Computed values

## monoclinic Co3FeScZr3 (C2/c)
MACE-MPA-0 (machine-learned potential) results
bulk modulus: 126 GPa